First-principles data

* the gas-phase dissociative electron attachment e⁻ + SnF3Cl → SnF2Cl⁻ + F: PBE0-D3(BJ)//ωB97X-D3(BJ) (remark: not checked against measurements) 0 K thermochemical threshold energy 0.39 eV
* gas-phase dissociative electron attachment e⁻ + BEtCl2 → BEtCl + Cl⁻: r²SCAN-D4//ωB97X-D3(BJ) (remark: not checked against measurements) 0 K thermochemical threshold energy 1.52 eV